RPBE//rev-vdW-DF2 run on adsorbed HBr on Mo(110) with preadsorbed N at 8.0 atoms/nm², 1.12 nm² of surface per periodic cell (remark: the same calculation in rev-vdW-DF2 missed its lab check on clean surfaces; it binds differently on the clean surface) finished: E_ads − E_ads(clean surface), positive if weaker = 0.10 eV
RPBE//rev-vdW-DF2 run on NH2 adsorbate on Ir(111) with an existing adlayer of 1.9 C5H4Me per nm², 1.61 nm² of surface per periodic cell (remark: the same calculation in rev-vdW-DF2 missed its lab check on clean surfaces; the clean surface's cell may differ in width) finished: E_ads − E_ads(clean surface), positive if weaker = 0.36 eV
optB88-vdW//rev-vdW-DF2 run on NH2 adsorbed on Ru(0001) precovered with 1.3 dmpd per nm², 1.59 nm² cell, dmpd: 2,4-dimethylpentadienyl (remark: the same calculation in rev-vdW-DF2 missed its lab check on clean surfaces; the clean surface's cell may differ in width) finished: E_ads − E_ads(clean surface), positive if weaker = 0.13 eV
optB88-vdW//rev-vdW-DF2 run on Ni(acac)2 adsorbed on Al/Ni-terminated NiAl(110) precovered with 12.2 Al per nm², 1.64 nm² cell, acac: acetylacetonate (remark: the same calculation in rev-vdW-DF2 missed its lab check on clean surfaces; an adsorbed state may be short-lived; it binds differently on the clean surface) finished: E_ads − E_ads(clean surface), positive if weaker = -1.50 eV
rev-vdW-DF2 run on Cu(dmap)2 adsorbed on Al-terminated θ-CuAl2(001) precovered with 21.9 Cu per nm², 1.83 nm² cell, dmap: 1-dimethylamino-2-propoxide (remark: this method missed its lab check on clean surfaces; the surface itself rearranges; a bond is so stretched that an adsorbate may be little more than its pieces; the layer has a lower arrangement that the search missed; the layer is metastable; it binds differently on the clean surface) finished: E_ads − E_ads(clean surface), positive if weaker = 0.40 eV
rev-vdW-DF2 run on CH2CHCH2 adsorbed on the mixed cobalt/silicon-terminated (100) face of CoSi already covered with 8.5 SiCl species per square nanometer, 1.17 nm² of surface per periodic cell (remark: this method missed its lab check on clean surfaces; the program warned about an electronic state; an adsorbed state may be short-lived; the search may have missed a lower arrangement of the layer; it binds differently on the clean surface) finished: E_ads − E_ads(clean surface), positive if weaker = 2.26 eV
optB88-vdW//rev-vdW-DF2 run on Si adatom on Rh(111) precovered with 10.2 Si atoms per nm², 1.57 nm² of surface per periodic cell (remark: the same calculation in rev-vdW-DF2 missed its lab check on clean surfaces; the surface itself rearranges; an adsorbed state may be short-lived; the clean surface's cell may differ in width) finished: E_ads − E_ads(clean surface), positive if weaker = 0.87 eV